Within r2SCAN+D3(BJ), TeAsCl [#12] (remark: doubtful: the gap is so narrow that the bands may be inverted) is found to have an average electron effective mass of 0.27 mₑ.

Within DFT-r2SCAN, In2TiBr2I4 [C2/m] (on the lattice of In2ZrBr2I4) is found to have an average electron effective mass of 1.54 mₑ.

AuTlCl4 [C2/m] was studied in r2SCAN+rVV10, where its average electron effective mass equals 0.94 mₑ.

KPtO6I [#149] was studied in TM (remark: doubtful), where its average electron effective mass equals 3.08 mₑ.

ordered CdMnS0.5Se1.5 [#1] (ε_[001] = +1.2%, uniaxial) was studied in AK13, where its average electron effective mass equals 0.38 mₑ.

HfZr2S3Se3 [#146] (ε_[11-20] = -1%, uniaxial) was studied in r2SCAN+D3(BJ) (remark: doubtful), where its average electron effective mass equals 0.58 mₑ.

Within HSE06+D3, C4H4N8O2 [#14] (ε_[001] = -2.4%, uniaxial) is found to have an average electron effective mass of 4.47 mₑ.

the calcium nickel oxide CaNiO2 [#123] was studied in LDA+U, where its average electron effective mass equals 1.09 mₑ.

AgNCO [P21/m] (at 3 GPa) was studied in PBEsol+D3(BJ), where its average electron effective mass equals 1.59 mₑ.

Within BLYP, MgZn5S4Se2 [#156] (external pressure of 4 GPa) is found to have an average electron effective mass of 0.17 mₑ.

Cd3BeSeTe3 [#156] was studied in MVS, where its average electron effective mass equals 0.22 mₑ.

Within DFT-r2SCAN, Mn2GeCl6 [#12] (with the lattice vectors of Mn2GeBr6) (remark: doubtful) is found to have an average electron effective mass of 2.43 mₑ.

fcc Rn was studied in DFT (LDA), where its average electron effective mass equals 0.36 mₑ.

Within DFT-r2SCAN, Pb5CdSeTe5 [#156] ((0001) biaxial strain, ε∥ = -2.4%, ε⊥ = 0) is found to have an average electron effective mass of 0.20 mₑ.

the copper vanadium oxide Cu3VO4 [#164] (with the lattice vectors of Cu3PO4) was studied in r2SCAN+D3(BJ), where its average electron effective mass equals 0.78 mₑ.

the silver gallium selenide AgGaSe2 [#72] was studied in DFT (LDA) (remark: doubtful), where its average electron effective mass equals 0.15 mₑ.